[PBEsol+SOC] Sr3FeSn2O9 in P-3m1: near-Fermi-level density of states (DOS, window half-width ≈ 0.4 eV) = 0.244 states/eV per atom, maximum local spin moment = 3.161 μ_B, maximum absolute site-resolved orbital moment m_orb = 0.011 μ_B
[rev-vdW-DF2] V₂Se₃ in C2/m, sheet, 1-layer slab (remark: doubtful: the average over energy may be far from the value at the Fermi level itself, and can even change the other way): near-Fermi-level density of states (DOS, window half-width ≈ 0.2 eV) = 0.455 states/eV per atom
[HSE06] Mn2HfZr2S8 in C2/m: atomic volume = 21.9 Å^3/atom
[r2SCAN] HfZrMo₄O₁₆ in Pm: mean separation ⟨d⟩ between zirconium and its 6 closest neighbors = 2.082 Å, mean separation ⟨d⟩ between hafnium and its 6 closest neighbors = 2.057 Å
[HSE06] Ag6Al, (101) film, about 9 Å thick ({771} on the underlying cubic axes), with Zn for the outermost Ag: calculated energy gap = 0.00 eV
[optB86b-vdW] ferroelectric lithium tantalate in R3c, Se substituting for O (Se_{O}), 1 out of 24: calculated max. energy gap near E_F = 1.929 eV, calculated highest occupied to lowest unoccupied eigenvalue gap = 1.929 eV; vs lab value: undoped LiTaO3 (R3c): band gap = 4.7 eV
[PBEsol] BaRh₄Sn₆ in I4̄2m: near-Fermi-level density of states (DOS, window half-width ≈ 0.4 eV) = 0.335 states/eV per atom, Voigt–Reuss–Hill shear modulus = 55.99 GPa, E_VRH = 143.7 GPa, elastic constant C11 = 201.5 GPa, elastic constant C12 = 51.19 GPa, elastic constant C13 = 67.81 GPa
[PBEsol] Rb₃KAg₂P₂ in Pm, Cd substituting for Ag (Cd_{Ag}), 1 out of 8: substitution energy = 0.73 eV